First-principles data

According to r2SCAN+D3(BJ), a sheet of AgNCO (P21/m) (1 layer) has a cleaving energy of 0.68 J/m^2. At the rVV10 level, a 2D sheet of W4MoS7Se3 (Cm, monoclinic) (2 layers) shows a cleaving energy of 0.47 J/m^2. According to PET-OMat-S+D3(BJ) (machine-learned potential), a 2D sheet of AlTe (C2/m, monoclinic) (2 layers) has a cleaving energy of 0.27 J/m^2. At the rVV10 level, a 2D sheet of ScTe3 (Cmcm, orthorhombic) (2 layers) (remark: doubtful) shows a cleaving energy of 0.35 J/m^2. At the r2SCAN+D3(BJ) level, a 2D sheet of ordered Hf0.75Ti0.25S2 (R-3m, rhombohedral) (2 layers) shows a cleaving energy of 0.36 J/m^2. According to r2SCAN+D3(BJ), a 2D sheet of TaSn2S2Se4 (C2/m, monoclinic) (1 layer) has a cleaving energy of 0.32 J/m^2. At the PET-MAD-S 1.6+D3(BJ) (machine-learned potential) level, a 2D sheet of AsP3 (Pm, monoclinic) (4 layers) shows a cleaving energy of 0.38 J/m^2. According to r2SCAN+D3(BJ), a 2D sheet of ScClI2 (C2/m, monoclinic) (1 layer) has a cleaving energy of 0.16 J/m^2. According to PET-MAD-S 1.6+D3(BJ) (machine-learned potential), a 2D sheet of InRhF6 (C2/m, monoclinic) (1 layer) has a cleaving energy of 0.35 J/m^2. At the PET-MAD-S 1.6+D3(BJ) (machine-learned potential) level, a 2D sheet of HfZrSSe3 (Cm, monoclinic) (3 layers) shows a cleaving energy of 0.35 J/m^2. At the r2SCAN+D3(BJ) level, a 2D sheet of HfZrSe2Te2 (Pm, monoclinic) (4 layers) shows a cleaving energy of 0.36 J/m^2. According to SevenNet-l3i5+D3(BJ) (machine-learned potential), a 2D sheet of Li2PdBr6 (P-31m, trigonal) (4 layers) has a cleaving energy of 0.23 J/m^2. According to r2SCAN+D3(BJ), a 2D sheet of TiSn2S6 (R-3, rhombohedral) (2 layers) (remark: doubtful: the cells may differ in a second way, such as a distortion that only some of them made, so their differences needn't come from the stated change) has a cleaving energy of 0.30 J/m^2. According to rVV10, a 2D sheet of Nb2Mo3Se10 (Cm, monoclinic) (2 layers) has a cleaving energy of 0.51 J/m^2. At the r2SCAN+rVV10 level, a sheet of Zr2TiTe6 (C2/m) (2 layers) shows a cleaving energy of 0.36 J/m^2. At the r2SCAN+D3(BJ) level, a 2D sheet of NaTaBr6 (C2/m, monoclinic) (2 layers) shows a cleaving energy of 0.22 J/m^2. According to r2SCAN+D3(BJ), a 2D sheet of Ta3TeI7 (P63mc, hexagonal) (1 layer) has a cleaving energy of 0.30 J/m^2. At the r2SCAN+rVV10 level, a 2D sheet of Hf2TaSe6 (R-3, rhombohedral) (3 layers) shows a cleaving energy of 0.36 J/m^2. At the HSE06+D3 level, a 2D sheet of H2Cd2O3 (P-3m1, trigonal) (1 layer) shows a cleaving energy of 0.41 J/m^2. At the rev-vdW-DF2 level, a sheet of HfZr2TiS8 (P2) (2 layers) shows a cleaving energy of 0.35 J/m^2. According to rev-vdW-DF2, a 2D sheet of TiHf2S6 (P-31m, trigonal) (2 layers) has a cleaving energy of 0.35 J/m^2. At the DFT-LDA level, a 2D sheet of WMo2O8 (P-3m1, trigonal) (1 layer) shows a cleaving energy of 0.57 J/m^2. At the HSE06+D3 level, a 2D sheet of BiSeI (P21/m, monoclinic) (1 layer) shows a cleaving energy of 0.15 J/m^2. At the HSE06+D3 level, a sheet of In3GaTe2Se2 (Pm) (2 layers) shows a cleaving energy of 0.17 J/m^2.